DFT results

surface reaction CHCHCC_ads → CHCC_ads + CH_ads over Ru(10-15) | RPBE//rev-vdW-DF2 (remark: not checked against measurements) | reaction energy relative to isolated adsorbed species, without coadsorbate interactions -0.13 eV
*MoO(OH)Cl2 → *MoO2Cl2 + *H over Mo(110) | RPBE//rev-vdW-DF2 (remark: this method puts whole depositions too far uphill) | reaction energy relative to isolated adsorbed species, without coadsorbate interactions -1.03 eV